First-principles data

compound	space group	system	theory	remark	energy of substitution [eV]
NbVO5	Cm	Hf substituting for Nb, 1 in 4	r²SCAN	doubtful	0.15
HfO₈Zr₃	I-42m	Nb replacing Zr (site 1 of 2), site fraction 1/12	PBEsol	-	3.37
GaAlN2	P3m1	O substituting for N (site 3 of 6), 1 in 24	r²SCAN	doubtful	-0.10
beta-Ti3Au	Pm-3n	Ag substituting for Au, 1 in 8	PBEsol	-	1.48
Cd₃HgS₂Se₂	Pm	Ga replacing Hg, site fraction 1/4	PET-OMat-S (machine-learned potential)	-	-0.69
lanthanum yttriate	R32	Ba replacing Y, site fraction 1/6	PET-OMat-S (machine-learned potential)	-	4.00
willemite-II trisilicon tetranitride	-	C replacing N, site fraction 1/16	MACE-MPA-0 (machine-learned potential)	-	2.45
KRbSe₃	P1	As replacing Se (site 2 of 4), site fraction 1/18	PET-OMat-S (machine-learned potential)	-	1.33
SnC	P63mc	B substituting for C (site 2 of 3), 1 in 24	PBE	doubtful: it includes the strain energy of another functional's geometry	0.03
Mo₄S₇Se	P3m1	In replacing Mo (site 3 of 4), site fraction 1/16	PET-OMat-S+D3(BJ) (machine-learned potential)	-	4.59
In₃P₂Sb	P3m1	Te replacing Sb, +2% equibiaxial strain in (0001) ∥ cubic {111}, replacing 1 in every 4	MACE-MPA-0 (machine-learned potential)	-	-0.32
MoSe₄Ta	P-6m2	P replacing Se (next to 3 Ta), site fraction 1/16	PBE+D3(BJ)	-	1.35
nickel disilicide	Fm-3m	Mn replacing Ni, site fraction 1/8	vdW-DF2	doubtful: it includes the strain energy of another functional's geometry	0.19
Nb2TiC3	C2/m	Si substituting for C (site 1 of 2), 1 in 15	PBE	-	2.95
Hf2TiSnO8	P2	As substituting for O (site 4 of 4), 1 in 32	SevenNet-0 (machine-learned potential)	-	6.43
proustite silver orthothioarsenite	-	P replacing As, site fraction 1/4	PBEsol	-	-0.04